Simulation summary

L11 NiCu (R-3m, #166), (10-10) slab, film 5.7 angstroms in thickness | DFT-LDA | electronic DOS in a window of about ±0.2 eV centered on the Fermi energy: 1.296 states/eV per atom
WMoN2 (P63/mmc) | GGA-PBEsol | formation energy from the elements: -0.6 eV/atom
Au2AgPd (P-6m2, #187), (11-20) slab, film 5.8 angstroms in thickness | GGA-PBE | average nearest-neighbor distance: 2.752 Å | film thickness measured between the outermost atomic centers: 4.247 Å | min. internuclear distance: 2.731 Å
CaN2 (calcium diazenide) (I4/mmm, #139) | r2SCAN+D3(BJ) | electronic DOS in a window of about ±0.4 eV centered on the Fermi energy: 0.451 states/eV per atom
Zr2InC MAX phase, neutral interstitial zirconium, 32-atom supercell | GGA-PBEsol | largest host-atom relaxation distance: 1.766 Å
tetradymite-type Sb2SeTe2 (R-3m), sheet, 2 layers | PBE+D3(BJ) | energy of cleavage: 0.5 J m⁻²
Ni2AsSb (P-6m2, #187), (11-20) slab, film 5.6 angstroms in thickness | GGA-PBEsol | γ_surf: 1.2 J m⁻²
YSc3AlN5 (Cm, #8) | SevenNet-0 (machine-learned potential) | volume per atom: 12 A^3/atom
LaSb (lanthanum antimonide), (001) surface slab, with a thickness of about 13 Å | HSE06 hybrid DFT | calculated VBM–CBM gap: 0.0 eV
TiCoGe (P-62m, #189) | GGA-PBE | net magnetic moment μ: 0.1 μ_B/atom
In5P2As3 (Cm), neutral As vacancy (site 1 of 3), 30-atom cell, from the pure elements | SevenNet-0 (machine-learned potential) | ΔEf: 1.6 eV
W2Se3Te (Pmn21, #31) | HSE06@PBE | calculated minimum vertical band gap: 1.453 eV